Computed values

Within ωB97M-V//ωB97X-D3(BJ), gaseous WCl4(OiPr)2 (name: tetrachlorodiisopropoxotungsten) is found to have a Cl(3p) character of the hole left by vertical ionisation of 100 % and a root-mean-square radius of the orbital emptied on vertical ionisation of 2.2 Å.